{"formula": "hydroxylated tetragonal SrTiO3(001), SrO-ended, with 3.3 OH that bridge two Sr and 3.3 lattice OH per nm²", "case": "etch step *Sr + *OH + HF(g) + H2O(g) → *Sr-F + H2O(g) + H2O(g) (HF turning OH into H2O, with H2O as the proton's relay, with its F going to Sr), surface unit cell of 1.21 nm²", "xc": "r2SCAN+rVV10", "remark": "the surface is metastable, as it has a lower form", "zero-point contribution to E_coads of both molecules before reaction [eV]": 0.17, "zero-point energy correction to the reaction energy, from separated reactants to separated products [eV]": 0.04}
{"formula": "InGaZnO4 (amorphous, low density, 5.24 g/cm³)", "case": "Zn atom (bonded to 4 O; 3.08 Å from the defect) at interstitial H (charge +1; as a hydroxyl; nearest metals Ga at 2.4 Å, Ga at 2.5 Å, Zn at 2.9 Å, Zn at 3.1 Å and Ga at 3.2 Å)", "xc": "LAK on r2SCAN geometries", "remark": "such values missed their lab check; a learned potential made the glass", "QCC C_Q for Zn-67 [MHz]": 17.6}
{"formula": "the reaction SiH2Cl* → SiH2* + Cl* on Si-terminated Mo3Si(110)", "xc": "harmonic transition-state theory on r2SCAN+rVV10//rev-vdW-DF2", "remark": "the same calculation in rev-vdW-DF2 missed its lab check on barriers", "log10 of the forward rate constant in s⁻¹ at 200 °C": 11.2, "log10 of the forward rate constant in s⁻¹ at 300 °C": 11.4, "log10 of the forward rate constant in s⁻¹ at 400 °C": 11.6, "log10 of the reverse rate constant in s⁻¹ at 300 °C, per site at unit coverages": 10.5}
{"formula": "amorphous SiO2 with 4.1 OH per nm²", "case": "C atom (in C3H7AlO; bonded to 3 H and C; one of 2 alike) of the adsorbed product of the step O-H* + O-AlMe(OiPr)* → (O)2Al(OiPr)* + CH4 (earlier: AlMe2(OiPr) monomer binds at O-H and loses Me as CH4), coverage 0.69 per nm²", "xc": "r2SCAN+rVV10", "remark": "one small patch, and a learned potential made the glass; the surface is metastable, as it has a lower form; the product may have lower forms", "d(C–H) [angstrom]": 1.09, "carbon–carbon bond length [angstrom]": 1.52, "vertical offset Δz from the highest non-H atom of the pre-adsorption surface [angstrom]": 3.5}
{"formula": "antiparallel bilayer of WSe2 sliding from AbA BaB to AbA CbC stacking", "case": "registry given bottom first, anions in caps", "xc": "optB86b-vdW", "remark": "not checked against measurements; sensitive to the choice of valence shells", "areal interlayer binding energy with AbA BaB stacking order [meV Å⁻²]": 25.21, "E_barrier for sliding from AbA BaB [meV per unit cell]": 28.49, "interlayer sliding barrier per unit area starting from the AbA BaB configuration [meV Å⁻²]": 3.027, "energy barrier for sliding out of the AbA CbC configuration [meV per unit cell]": 3.41, "maximum interlayer shear stress for sliding out of AbA BaB stacking [MPa]": 620}
{"formula": "formation of [TaO(NH3)(OH)3(H2O)] and H2O from [TaO(OH)3(H2O)2] and NH3 in aqueous solution", "xc": "r2SCAN-D4/SMD//B3LYP-D4 with 12 explicit outer waters", "remark": "not checked against measurements, and ωB97M-V/SMD's mean absolute error on binding constants is 1.8 log units", "base-10 logarithm of the equilibrium constant at 25 °C": 3.3}
{"formula": "N dangling bond (backed by two Si) near the interface of Si3N4 on Si(001)", "case": "0.1 Å into the amorphous Si3N4 from interface 1, total charge 0, reaction: N• + H2 → N-H + H", "xc": "r2SCAN + harmonic transition-state theory", "remark": "one path at one site in one model; the released atom ends up bonded, not free; a carrier stays in the bands, so the reacting atoms have another charge; only H's modes are counted; no tunnelling; not checked against measurements", "forward H/D kinetic isotope effect at 125 °C": 3.0, "forward H/D kinetic isotope effect at 400 °C": 2.4, "k_r,H/k_r,D at 125 °C": 5.9, "k_r,H/k_r,D at 400 °C": 3.0}
{"formula": "L12 Al3Sc(111) / C11b WSi2(110) junction", "case": "sequence from the lowest layer up, 4:7 near-coincidence of surface cells, strains within 2%, 10° rotation between one crystal's close-packed rows and the next's", "xc": "LAK + Landauer transport", "remark": "the same calculation in r2SCAN missed its lab check on sharp joins of pure metals; an idealized interface; sensitive to the cell, as the crystal has few channels", "Sharvin-corrected specific resistance [fΩ m²]": 7.71, "average reflected fraction of electrons incident from the lower Al3Sc crystal [%]": 85.0, "average electron reflection probability on incidence from the upper WSi2 [%]": 38.1, "Landauer conductance per unit area [×10¹⁵ S/m²]": 0.07990}